When rhombohedral RbTmS2(10-14) on top of tetragonal BaTiO3(210) is calculated with r²SCAN+rVV10 with HSE06 band edges (remark: 4f levels left out), the valence band step from BaTiO3 to RbTmS2 is 1.11 eV and the conduction band step from BaTiO3 to RbTmS2 is 1.01 eV.
When scheelite CaWO4(001) on top of cubic CaTe(100) is calculated with r²SCAN+rVV10 with HSE06 band edges, the valence band step from CaTe to CaWO4 is -4.16 eV and the conduction band step from CaTe to CaWO4 is -0.606 eV.
We ran r²SCAN+rVV10 with HSE06 band edges on P4mm PbTiO3(100) on Cmcm AgCuS(010) and found that its valence band step from AgCuS to PbTiO3 is 0.195 eV and its conduction band step from AgCuS to PbTiO3 is 1.92 eV.
When F-43m InP(110) on P41212 SiO2(001), fit 3 is calculated with r²SCAN+rVV10 with HSE06 band edges, the valence band step from SiO2 to InP is 3.38 eV and the conduction band step from SiO2 to InP is -2.80 eV.
We ran r²SCAN+rVV10 with HSE06 band edges on cubic CsCl(110) on top of cubic ZnS(100) and found that its valence band step from ZnS to CsCl is -1.66 eV and its conduction band step from ZnS to CsCl is 1.53 eV.
We ran r²SCAN+rVV10 with HSE06 band edges on Fm-3m CeO2(111) on F-43m GaAs(111)B, fit 2 and found that its valence band step from GaAs to CeO2 is -2.50 eV and its conduction band step from GaAs to CeO2 is -0.325 eV.
When orthorhombic Ca2Sn(101) on top of orthorhombic ZnSiN2(100) is calculated with r²SCAN+rVV10 with HSE06 band edges, the valence band step from ZnSiN2 to Ca2Sn is 2.44 eV and the conduction band step from ZnSiN2 to Ca2Sn is -2.06 eV.
We ran r²SCAN+rVV10 with HSE06 band edges on cubic Gd2O3(110) on top of cubic SrTiO3(110) (remark: 4f levels left out) and found that its valence band step from SrTiO3 to Gd2O3 is 0.760 eV and its conduction band step from SrTiO3 to Gd2O3 is 2.82 eV.
We ran r²SCAN+rVV10 with HSE06 band edges on cubic InP(110) on top of cubic TiNiSn(110) and found that its valence band step from TiNiSn to InP is -0.801 eV and its conduction band step from TiNiSn to InP is -0.0144 eV.
We ran r²SCAN+rVV10 with HSE06 band edges on rhombohedral ScCl3(0001) on top of hexagonal MoS2(0001) and found that its valence band step from MoS2 to ScCl3 is -3.19 eV and its conduction band step from MoS2 to ScCl3 is 0.517 eV.
We ran r²SCAN+rVV10 with HSE06 band edges on Pa-3 MgSe2(110) on P-4m2 Si3Ge(112) [diamond structure (110)] and found that its valence band step from Si3Ge to MgSe2 is -1.05 eV and its conduction band step from Si3Ge to MgSe2 is 0.790 eV.
We ran r²SCAN+rVV10 with HSE06 band edges on trigonal ZrS2(0001) on top of stannite Cu2CdSnTe4(001) and found that its valence band step from Cu2CdSnTe4 to ZrS2 is -1.23 eV and its conduction band step from Cu2CdSnTe4 to ZrS2 is -0.0762 eV.
We ran r²SCAN+rVV10 with HSE06 band edges on C2/c SnNb2O6(100) on P42/mnm SnO2(101) and found that its valence band step from SnO2 to SnNb2O6 is 3.09 eV and its conduction band step from SnO2 to SnNb2O6 is 2.72 eV.
When trigonal SiO2(10-10) on top of cubic ZrO2(110) is calculated with r²SCAN+rVV10 with HSE06 band edges, the valence band step from ZrO2 to SiO2 is -0.0848 eV and the conduction band step from ZrO2 to SiO2 is 2.78 eV.
We ran r²SCAN+rVV10 with HSE06 band edges on cubic ZrOS(100) on top of hexagonal MoSe2(0001), fit 2 and found that its valence band step from MoSe2 to ZrOS is 0.391 eV and its conduction band step from MoSe2 to ZrOS is 2.47 eV.
When R-3m Sr2NBr(0001) on R-3m Sr2NI(0001), fit 2 is calculated with r²SCAN+rVV10 with HSE06 band edges, the valence band step from Sr2NI to Sr2NBr is -0.0281 eV and the conduction band step from Sr2NI to Sr2NBr is 0.0510 eV.